* hydroxyl-terminated monoclinic-phase HfO2(-111) carrying 2.3 singly coordinated and 2.3 bridging OH groups per nm², after 3.1 OH groups per nm² were each replaced by one Cl, in-plane supercell area: 1.31 nm2: RPBE//r2SCAN+rVV10 change in the vacuum level from the unmodified surface, with potentials aligned deep in the slab 0.59 eV
* initially unpassivated, dimerized silicon (100) in the buckled p(2×2) structure, after taking up 0.8 HBr per nm² by adsorption, in-plane supercell area: 1.18 nm2: r2SCAN+rVV10 (remark: this method missed its lab check on level shifts) change in the vacuum level from the unmodified surface, with potentials aligned deep in the slab 0.06 eV
* a rearranged form of amorphous Si3N4 with F and NH, after replacing 0.9 N per nm² by 3 F each, 1.16 nm² cell: rev-vdW-DF2//r2SCAN+rVV10 (remark: one patch of a glass that a learned potential made) change in the vacuum level from the unmodified surface, with potentials aligned deep in the slab 0.24 eV